RPBE//rev-vdW-DF2 predicts that the surface reaction CH3CCH* + O* ⟶ CH3CC* + OH* on the Mo(321) slab has an energy barrier measured from the isolated adsorbed reactants of 1.57 eV.

optB88-vdW//rev-vdW-DF2 predicts that the reaction CCHCCHO* + O* → CCHCCO* + OH* on Ru(10-15) (remark: the same calculation in rev-vdW-DF2 missed its lab check; a much lower path may exist) has an energy barrier measured from the isolated adsorbed reactants of 2.27 eV.